Computed values

compound, case, method, remark, isotropic part of the nitrogen-14 hyperfine tensor [MHz], dipolar hyperfine coupling T of ¹⁴N (A∥ = A_iso + 2T) [MHz]
wurtzite AlN, "substitutional magnesium on the aluminum site adjacent to substitutional titanium on the aluminum site (MgAl–TiAl), charge +1, spin 1/2, about Cs symmetry, nucleus: N with 4 Al at 1.89 to 1.90 Å, 2.91 Å from the atom with the most spin", r2SCAN on HSE06 geometries, in a test radical the isotropic part was over 25% off the all-electron value, 3.82, 3.59